Calculated properties

DFT (r2SCAN) gives InGaB<sub>3</sub>N<sub>5</sub> (Cm) (remark: doubtful: the result may have an error that comes from the set-up or the analysis) a mean distance from the N site to its first shell of neighbours of 1.704 Å.